With RPBE//r2SCAN+rVV10, we obtain for Ir(100) + 6.8 Br/nm² (adsorbed on the bare surface) (1.18 nm² cell) (remark: r2SCAN+rVV10 missed its lab check on level shifts) a WF of 4.78 eV and a work function shift with respect to the unmodified surface of -0.62 eV.
Calculations on adsorbate-free Nb(110) (0.92 nm² cell) with rev-vdW-DF2//r2SCAN+rVV10 yield a WF of 4.72 eV.
Calculations on initially bare CoSi2(111), ending in a Si-Co-Si trilayer, after adsorbing 3.6 N per nm² (1.10 nm² cell) with rev-vdW-DF2//r2SCAN+rVV10 (remark: a rebuilt layer, which a real surface needn't reach; this coverage is unstable against its neighbours, or a lower structure was missed) yield a WF of 4.68 eV and a work function shift with respect to the unmodified surface of -0.61 eV.
With PBEsol on rescaled r2SCAN geometries, we obtain for a free-standing 2.4 nm thick (111) film of Al<sub>2</sub>Sc (Fd-3m) (21 atomic layers, both faces Al-terminated and cut 1.64 Å above the next Sc layer) (remark: this method missed its lab check on elements' work functions) a work function Φ of 4.37 eV.
Calculations on Cu(100) + 7.9 S/nm² (adsorbed on the bare surface) (1.01 nm² cell) with rev-vdW-DF2//r2SCAN+rVV10 (remark: r2SCAN+rVV10 missed its lab check on level shifts) yield a WF of 5.81 eV and a work function shift with respect to the unmodified surface of 1.05 eV.
With r²SCAN, we obtain for a free-standing 0.67 nm thick (100) film of NbP (I4<sub>1</sub>md) (4 atomic layers, with 2.6 H atoms/nm² adsorbed in an ordered layer on the top face) (remark: this method missed its lab check on elements' work functions) a (Φ<sub>top</sub> + Φ<sub>bottom</sub>)/2 of 4.65 eV.
With RPBE on rescaled r2SCAN geometries, we obtain for a free-standing 1.58 nm diameter [100] nanowire of Al<sub>3</sub>Ti (I4/mmm) (D022 structure, 48 atoms per repeat, as Al36Ti12) (remark: this method missed its lab check on elements' work functions) a work function Φ of 3.95 eV.
With r²SCAN, we obtain for a free-standing 1.06 nm thick (100) film of TiN (Fm-3m) (5 atomic layers, with 5.6 O atoms/nm² adsorbed in an ordered layer on the top face) (remark: this method missed its lab check on elements' work functions; partly reconstructed from the ideal cut) a (Φ<sub>top</sub> + Φ<sub>bottom</sub>)/2 of 4.94 eV.